Computed values

β-Si3N4(0001) with mixed NH2 (6.0 per nm²) and NH (6.0 per nm²) termination, reaction N-H* + SiH2Cl2 → N-SiH2Cl* + HCl (first ligand exchange), 1.50 nm² surface cell / transition-state theory on r2SCAN+rVV10 (remark: this method missed its lab check on barriers; the products lie above the transition state; the saddle may be that of another motion) / log10 of the rate in s⁻¹ per unoccupied site for gas-phase reactant at 1 Torr crossing the barrier at 100 °C 2.0 / log10 of the rate in s⁻¹ per unoccupied site for gas-phase reactant at 1 Torr crossing the barrier at 200 °C 1.5 / log10 of the rate in s⁻¹ per unoccupied site for gas-phase reactant at 1 Torr crossing the barrier at 300 °C 1.3 / log10 of the rate in s⁻¹ per unoccupied site for gas-phase reactant at 1 Torr crossing the barrier at 400 °C 1.1 / log10 k (s⁻¹) for barrier crossing from the adsorbed state, 100 °C 8.2 / log10 k (s⁻¹) for barrier crossing from the adsorbed state, 200 °C 9.1
Σ83 (735)[11-2] symmetric tilt grain boundary in CsCl-type RhAl / RPBE (remark: not checked against measurements) / grain boundary formation energy 1.346 J m-2